## YSi (yttrium silicide) (space group Cmcm), exchange of a host Y atom with a neighboring Y vacancy, 3.84 Å jump with fractional vector 0, 0, -1
r2SCAN + a wind-force scattering model results
remark: this method missed its lab check; its sign is often wrong in transition metals
K (= Z*_w·ρ, j ∥ jump direction, negative along the electron flow): -248 μΩ cm

## intermetallic Al3Ti (space group I4/mmm), exchange of a host Ti atom with a neighboring Ti vacancy, 3.83 Å jump with fractional vector 0, -1, 0, D022 structure
LAK + a wind-force scattering model results
remark: the same calculation in r2SCAN missed its lab check; another atom leaves its site on the way; its sign is often wrong in transition metals
K (= Z*_w·ρ, j ∥ jump direction, negative along the electron flow): -659 μΩ cm

## Mo (space group Im-3m), jump of one solute Nb atom into a neighboring Mo vacancy, 2.73 Å jump with fractional vector 0.5, 0.5, 0.5
r2SCAN + a wind-force scattering model results
remark: this method missed its lab check; its sign is often wrong in transition metals
K (= Z*_w·ρ, j ∥ jump direction, negative along the electron flow): 76 μΩ cm

## PdSi (palladium silicide) (space group Pnma), exchange of a host Si atom with a neighboring Si vacancy, 3.61 Å jump with fractional vector 0.15, -0.5, -0.5
RPBE + a wind-force scattering model results
remark: the same calculation in r2SCAN missed its lab check; its sign is often wrong in transition metals
K (= Z*_w·ρ, j ∥ jump direction, negative along the electron flow): -127 μΩ cm